isolated system of one neutral silicon atom and one neutral zirconium atom, lowest electronic state found, classical scattering by the repulsive part of the potential, by centre-of-mass energy; scalar-relativistic PBE0 (remark: not checked against measurements); σ_MT(E = 100 eV): 3.85 Å²; σ_MT(E = 300 eV): 2.27 Å²; σ_MT(E = 1000 eV): 1.08 Å²; σ_MT(E = 3000 eV): 0.512 Å²
isolated system of one neutral silicon atom and one neutral rhenium atom, lowest electronic state found, classical scattering by the repulsive part of the potential, by centre-of-mass energy; scalar-relativistic MP2 (remark: not checked against measurements; less sure, as one determinant describes the pair poorly); σ_MT(E = 100 eV): 3.93 Å²; σ_MT(E = 300 eV): 2.43 Å²
isolated system of one neutral gallium atom and one neutral silver atom, lowest electronic state found, classical scattering by the repulsive part of the potential, by centre-of-mass energy; scalar-relativistic PBE0 (remark: not checked against measurements); σ_MT(E = 100 eV): 4.40 Å²; σ_MT(E = 300 eV): 2.82 Å²; σ_MT(E = 1000 eV): 1.52 Å²; σ_MT(E = 3000 eV): 0.813 Å²
an isolated pair of neutral P and Sb atoms, lowest electronic state found, classical scattering by the repulsive part of the potential, by centre-of-mass energy; scalar-relativistic r2SCAN (remark: not checked against measurements); σ_MT(E = 100 eV): 4.17 Å²; σ_MT(E = 300 eV): 2.48 Å²; σ_MT(E = 1000 eV): 1.29 Å²